{"formula": "PbGe2C", "sg": "P-6m2", "xc": "PBE", "mass per unit volume [g cm⁻³]": 6.965, "mean distance to the closest neighbouring atom [Å]": 2.204, "unit cell dimension a [Å]": 3.929, "c-axis lattice parameter [Å]": 13.00, "Pb-site bond length averaged over the 3 nearest neighbours [Å]": 2.403}
{"formula": "AgGaSn2O6", "sg": "R3", "xc": "PBE", "mass per unit volume [g cm⁻³]": 6.864, "mean distance to the closest neighbouring atom [Å]": 2.068, "unit cell dimension a [Å]": 5.485, "c-axis lattice parameter [Å]": 14.23, "Ag-site bond length averaged over the 3 nearest neighbours [Å]": 2.279}
{"formula": "Hf2ZrRuN4", "sg": "Pmmm", "xc": "PBE", "mass per unit volume [g cm⁻³]": 11.03, "mean distance to the closest neighbouring atom [Å]": 2.220, "unit cell dimension a [Å]": 3.225, "lattice constant b [Å]": 4.562, "c-axis lattice parameter [Å]": 6.197, "Zr-site bond length averaged over the 6 nearest neighbours [Å]": 2.269}
{"formula": "hematite (Fe2O3)", "case": "opposite spins on successive (10-10) layers", "experiment": "Fe2O3 (hematite, R-3c): density = 5.27 g/cm³ (initial density before shock)", "xc": "r2SCAN", "mass per unit volume [g cm⁻³]": 5.288, "mean distance to the closest neighbouring atom [Å]": 1.917}